First-principles data

Calculations on InScEr2O in P4/mmm with PBEsol+SOC yield an electronic density of states near the Fermi level (within about 0.2 eV) of 2.618 states/eV per atom, a maximum atom-resolved spin moment of 2.284 μB and a max. abs. orbital moment on a single atom of 3.437 μB.

With PBEsol+DMFT, we obtain for Ni5Pt in P-6m2 (biaxial ε∥ = +1.5%, (0001) plane) a calculated energy band gap of 0.00 eV.

Calculations on Zn2STe in P3m1 with GLLB-SC yield a calculated energy band gap of 0.82 eV. In experiments on ZnS0.5Te0.5 (alloy), the band gap is 2.36 eV.

With r2SCAN+rVV10, we obtain for AgBPbO4 in I-4 an electronic density of states near the Fermi level (within about 0.2 eV) of 0.274 states/eV per atom.

Calculations on Ba3SSe2 in P-3m1 with PBEsol yield a static εr of 14.1.

With PET-MAD-S 1.6 (machine-learned potential), we obtain for Sn8SSe3Te4 in R-3m a lowest optical-branch frequency at the BZ center (negative for an imaginary mode) of -93.11 cm-1.

With SCAN+rVV10, we obtain for Fe4SbAs in Imma (remark: doubtful) a volume per atom of 14.8 Å³ per atom.

With PET-OMat-S (machine-learned potential), we obtain for Mn3V6Ti2Hf in Immm a volume per atom of 13.8 Å³ per atom.

Calculations on SrRa3Se4 in Cmmm with r²SCAN yield a mass per unit volume of 5.935 g/cc, a mean nearest-neighbour distance of 3.310 Å, a length of lattice vector a of 9.502 Å, a unit cell dimension b of 13.42 Å, a c of 4.745 Å and an average distance from the Se site to its 6 nearest neighbors of 3.358 Å.

Calculations on ilmenite cadmium metastannate (-0.75% [11-20] uniaxial strain) with PBEsol yield a calculated minimum vertical band gap of 1.190 eV. In experiments on unstrained CdSnO3 (ilmenite, R-3), the band gap is 3.07 eV.

With r²SCAN, we obtain for IrV2C in R3m (-0.5% [11-20] uniaxial strain) an electronic density of states near the Fermi level (within about 0.2 eV) of 0.501 states/eV per atom, an average band velocity magnitude at EF of 3.222 10⁵ m/s, an energy difference ΔE with respect to the unstrained lattice of 0.361 meV per atom and a uniaxial normal stress (compression negative) of -2.209 GPa.

Calculations on calcium peroxide in Immm (pressurized to 5 GPa) with WC yield a calculated energy band gap of 1.90 eV.

Calculations on SrCoO6Br in P312 with DD-RSH-CAM yield a calculated minimum vertical band gap of 4.930 eV.

Calculations on InNb5 in P4/mmm with HSE06 (remark: without LO-TO splitting) yield a highest optical phonon frequency at Γ of 227 cm-1.

Calculations on AgCaSr2 in P4mm with PBEsol yield a (ρλ)_c of 19.91 10⁻¹⁶ Ω m².

With r²SCAN, we obtain for pyrite platinum pernitride (biaxial ε∥ = +2.4%, (001) plane) (remark: doubtful) a static εr of 23.4.